At the rev-vdW-DF2 level, gallium lead telluride (GaPbTe) (R-3m) shows an average volume per atom of 32 Å³ per atom.